At the r²SCAN+SOC level, RhSn4 in P4/nbm (remark: doubtful: it includes the strain energy of another functional's geometry) shows an energy of formation of -0.2 eV/atom.
At the GLLB-SC level, Ga3SiCP3 in Pm shows a hole mass (harmonic mean over directions) of 0.346 m_e.
At the optPBE-vdW level, In replacing Pb in PbBiO2F in P21/m (on 1 of 6 sublattice sites) shows a calculated widest gap near the Fermi level of 0.862 eV and a calculated gap between filled and empty levels of 0.326 eV.
At the DFT-LDA level, Si replacing Ge (site 2 of 3) in Sn3Ge5 in Fmm2 (on 1 of 20 sublattice sites) shows a substitution energy of 0.2 eV.
At the HISS+SOC level, the (100) surface of HgZnTe2 in Pmn21 (6.6 Å film) (remark: doubtful: it includes the strain energy of another functional's geometry) shows a surface energy of 0.2 J/m2.
According to DFT (PBEsol), the (010) face of Hg2Zn3S2Te3 in Imm2 (d_slab = 8.5 Å) has a calculated band gap of 0.6 eV.
At the DFT (PBEsol) level, the (010) surface of KO3I in P21/m (6.4 Å film) shows an ionization energy of 6.6 eV.
According to r²SCAN+rVV10, Te replacing Ga in GaS in R-3m (on 1 of 14 sublattice sites) has a net spin moment of the cell of 1 μB and a largest spin moment on one atom of 0.308 μB.
According to rVV10, Bi5SbS4Te5 in P3m1 has a shear modulus (Hill average) of 20.22 GPa, a Young's modulus (Hill average) of 51.28 GPa, an elastic constant C11 of 76.59 GPa, an elastic constant C12 of 24.48 GPa and an elastic constant C13 of 24.81 GPa.
According to SevenNet-l3i5 (machine-learned potential), La3AlO in Cmcm has a volume of 25 Å³/atom.
At the DFT (PBEsol) level, a neutral vacant Ru site (site 2 of 3) in Ti5Ru3CoCu3 in P4mm (48-atom supercell, elemental reference states) shows a defect formation energy of 1.9 eV.
At the mBEEF level, the (11-20) surface of AlBiS2 in R-3m (8.7 Å film) shows a calculated band gap of 0.0 eV.